DFT results

KAgZrF$_{6}$ in #149, neutral He interstitial, 27-atom cell, from the pure elements by LDA (remark: doubtful: it includes the strain energy of another functional's geometry) → energy of formation -0.02 eV